Calculated properties

compound & symmetry & system & theory & elastic constant C11 [GPa] & elastic constant C12 [GPa] & elastic constant C13 [GPa] & elastic constant C33 [GPa] & elastic constant C44 [GPa] \\
\hline
In2 Mg1 Pb1 & No. 194 & - & MACE-MPA-0 (machine-learned potential) & 33.68 & 34.58 & 25.79 & 49.89 & 0.57 \\
F6 Sn1 Tl2 & No. 164 & on the lattice of Cs2SnF6 & CHGNet 0.3.0 (machine-learned potential) & 19.29 & 6.38 & 5.56 & 18.55 & -1.86 \\
Ru3Ni2 & P-3m1 & - & MACE-MPA-0 (machine-learned potential) & 204.6 & 297.6 & 121.2 & 369.4 & 14.55 \\
Fe1 O2 Zn1 & No. 123 & - & PET-OMat-S (machine-learned potential) & 284.6 & 192.1 & 25.58 & 186.7 & -24.40 \\